Computed values

We ran optB86b-vdW on CoAg₇ (I4/mmm, no. 139) (remark: not the ground state) and found that its magnetic moment is 0.2 μB/atom. When Mo₂P₃ (P-6m2, no. 187) (biaxial ε_∥ = +1.5%, (0001) plane) is calculated with PET-MAD-S 1.6 (machine-learned potential), the energy relative to the unstrained cell is 6.297 meV/atom and the mean in-plane stress, positive in tension is 4.349 GPa.